Crystal; System; Method; Remark; IR band intensity per simulation cell (electric field along the surface normal) [km/mol]
α-cristobalite SiO2(101) with 4.9 single silanols per nm²; "band of the Si-O stretch of OH bonded to Si (mixed with the motion of the slab's own bonds; the lower in wavenumber of 2 such; one mode per cell) at the reacting site before the step Hf-O-H* + SiMe3(NMe2) → Hf-O-SiMe3* + HNMe2 (earlier: HfCl4 binds at O-H and loses Cl as HCl, then H2O replaces the grafted group's Cl with OH, releasing HCl (three times)), 1.6 nm² cell"; rev-vdW-DF2; not checked against measurements; 46